First-principles data

1. disordered RuO2 layer on Ru(0001) with 3.8 OH per nm² (a model of ruthenium's native oxide) versus amorphous SiO2 with 4.1 OH per nm², initial uptake of tetrakis(dimethylamido)zirconium with no inhibitor, partial pressure of the precursor: 10 Pa: transition-state theory on rev-vdW-DF2//r2SCAN+rVV10 (no better than guessing on published processes) (remark: this method missed its lab check on sticking probabilities; first steps on ideal surfaces, not a film's selectivity; one patch of a glass that a learned potential made; the slab has a lower form; this approach missed its lab check on selectivity; uptake on SiO2 may be too high; uptake on oxidised Ru may be too high) orders of magnitude in uptake-rate ratio, oxidized Ru over SiO2, at 150 °C 0.0, orders of magnitude in uptake-rate ratio, oxidized Ru over SiO2, at 250 °C 0.0, orders of magnitude in uptake-rate ratio, oxidized Ru over SiO2, at 350 °C 0.0
2. bare iridium(111), reaction [C4H9S]* + HfCl4 → Cl* + [C4H9S]HfCl3 at a full inhibitor layer of butanethiol (bound by BuSH → C4H9S* + ½ H2; 5.7 per nm²), 1.59 nm² surface unit cell: optB88-vdW//r2SCAN+rVV10 (remark: not checked against measurements) reaction energy to the adsorbed products, relative to the separated reactants 0.85 eV, overall reaction energy, separated reactants to separated products 1.51 eV
3. amorphous SiO2 with 4.1 OH/nm², reaction O-H* + RuCpEt(CO)2 → O-RuEt(CO)2* + CpH (RuCpEt(CO)2 = dicarbonyl(cyclopentadienyl)(ethyl)ruthenium) at a full inhibitor layer of bis(dimethylamino)dimethylsilane (bound by SiMe2(NMe2)2 + H* → SiC4H12N* + C2H7N; 2.1 per nm²), less one molecule per cell,, 10 Pa gas pressure, 1.45 nm² cell: transition-state theory on ωB97M-V//r2SCAN+rVV10 (remark: not checked against measurements; one patch of a glass that a learned potential made; the reference layer relaxed to a lower form; the slab has a lower form; with estimated vibrations) log10 of the net rate per site in s⁻¹ at 150 °C, for this reaction in the absence of competing ones -18.7, log10 of the net rate per site in s⁻¹ at 250 °C, for this reaction in the absence of competing ones -15.6, log10 of the net rate per site in s⁻¹ at 350 °C, for this reaction in the absence of competing ones -13.4
4. bare copper(111), HfCl4 adsorbed on a full inhibitor layer of imidazole (bound by imidazole → C3H3N2* + ½ H2; 6.1 per nm²), less one molecule per cell,, 10 Pa gas pressure, 1.48 nm² cell: transition-state theory on rev-vdW-DF2//r2SCAN+rVV10 (remark: not checked against measurements; with estimated vibrations) log10 of the fractional coverage of physisorbed or chemisorbed intact molecules in equilibrium with the gas at 250 °C, not counting reactions -6.5